{"formula": "reactant complex of the gas-phase ligand exchange TiCpCl3 + Al(CH3)3 → Ti(CH3)CpCl2 + Al(CH3)2Cl", "case": "singlet", "xc": "ωB97X-D3(BJ)", "ΔS(298 K, 1 bar) relative to separated reactants [J/(mol K)]": -186.7, "total Hirshfeld charge of the reactant 1 fragment [e]": 0.24}
{"formula": "the product complex of the gas-phase protolysis RhF6 + N2H4 → Rh(NH2NH)F5 + HF", "case": "quartet", "xc": "ωB97X-D3(BJ)", "ΔS(298 K, 1 bar) relative to separated reactants [J/(mol K)]": -119.8, "total Hirshfeld charge of the reactant 1 fragment [e]": -0.48, "excess of spin-up over spin-down electrons on the first reactant's atoms": 2.05}
{"formula": "the reactant complex of the gas-phase protolysis TiCl4 + N2H4 → Ti(NH2NH)Cl3 + HCl", "case": "singlet", "xc": "ωB97X-D3(BJ)", "ΔS(298 K, 1 bar) relative to separated reactants [J/(mol K)]": -168.9, "total Hirshfeld charge of the reactant 1 fragment [e]": -0.45}
{"formula": "precursor complex in the gas-phase ligand metathesis of AlCl3 with SiH3N(CH3)2 yielding Al(N(CH3)2)Cl2 and SiH3Cl", "case": "singlet", "xc": "ωB97X-D3(BJ)", "ΔS(298 K, 1 bar) relative to separated reactants [J/(mol K)]": -180.5, "total Hirshfeld charge of the reactant 1 fragment [e]": -0.31}
{"formula": "complex formed between MoOF4 and SiH(OSiH3)3 in the gas phase before they react to yield MoH(O)F3 and SiF(OSiH3)3", "case": "singlet; second reactant: a molecular model of a hydride; surface modeled: silica", "xc": "ωB97X-D3(BJ)", "ΔS(298 K, 1 bar) relative to separated reactants [J/(mol K)]": -177.1, "r(Mo–O) for the extra bond linking the two reactants [angstrom]": 2.40, "Mayer bond order for the additional inter-reactant Mo-O bond": 0.22, "total Hirshfeld charge of the reactant 1 fragment [e]": -0.03}
{"formula": "encounter complex in the gas-phase protolytic reaction of Nb(CH3)3Cl2 with HCl yielding Nb(CH3)2Cl3 and CH4", "case": "singlet", "xc": "ωB97X-D3(BJ)", "ΔS(298 K, 1 bar) relative to separated reactants [J/(mol K)]": -109.7, "total Hirshfeld charge of the reactant 1 fragment [e]": 0.01}
{"formula": "pre-abstraction complex for MoO2I2 + H → MoO2I + HI (gas phase)", "case": "doublet", "xc": "ωB97X-D3(BJ)", "ΔS(298 K, 1 bar) relative to separated reactants [J/(mol K)]": -91.5, "r(Mo–H) for the extra bond linking the two reactants [angstrom]": 1.81, "Mayer bond order for the additional inter-reactant Mo-H bond": 0.53, "total Hirshfeld charge of the reactant 1 fragment [e]": 0.00, "excess of spin-up over spin-down electrons on the first reactant's atoms": 0.89}
{"formula": "encounter complex in the gas-phase protolytic reaction of TaCl5 with CH3OH yielding Ta(CH3O)Cl4 and HCl", "case": "singlet", "xc": "ωB97X-D3(BJ)", "ΔS(298 K, 1 bar) relative to separated reactants [J/(mol K)]": -145.1, "total Hirshfeld charge of the reactant 1 fragment [e]": -0.23}